Computed values

formula  case  functional  remark  E_z in the film (+z along the out-of-plane polarization) [MV/cm]
a shorted capacitor of polar (Pca21) Hf0.5Zr0.5O2 (001) between Mo(110) electrodes  8 cation planes thick, ordered alloy, bcc Mo strained to fit the film, abrupt single-domain model, polarization counted from cubic fluorite, with Zr in place of all the outermost cations at its top interface, polarized toward the top interface  TASK on r2SCAN+rVV10 geometries  not checked against measurements  3.2
a shorted capacitor of polar (Pca21) Hf0.5Zr0.5O2 (001) between Ti-ended TiN(111) electrodes  8 cation planes thick, ordered alloy, at +1% biaxial strain, rock-salt TiN strained to fit the film, abrupt single-domain model, polarization counted from cubic fluorite  PBEsol on r2SCAN+rVV10 geometries  not checked against measurements  -0.3